At the DD-PBE0 on HSE06 geometries level, a substitutional Ni impurity at the Zr site (NiZr) in monoclinic zirconium dioxide (charge 0, spin 1, about C1 symmetry, nucleus: O with 1 Ni at 1.86 Å and 2 Zr at 2.07 to 2.08 Å, 1.86 Å from the atom with the most spin) (remark: a lower, rearranged state exists) shows a ¹⁷O isotropic hyperfine coupling constant of -2.79 MHz, a ¹⁷O anisotropic HFCC A_aniso (A∥ = A_iso + 2A_aniso) of 3.48 MHz, an eQV_zz/h at the ¹⁷O nucleus of -6.19 MHz and a spin density integrated over the atom's Voronoi cell of -0.041 electrons.

At the r²SCAN on HSE06 geometries level, Sn on Hf's site next to Zr on Hf's site in monoclinic HfO2 (P21/c) (charge -1, spin 1/2, about C1 symmetry, nucleus: O with 3 Hf at 2.10 to 2.21 Å and 1 Sn at 2.35 Å, 2.35 Å from the atom with the most spin) (remark: this charge is never the stable one; in a test radical the isotropic part was over 25% off the all-electron value) shows a ¹⁷O isotropic hyperfine coupling constant of -59.8 MHz and a ¹⁷O anisotropic HFCC A_aniso (A∥ = A_iso + 2A_aniso) of -5.83 MHz.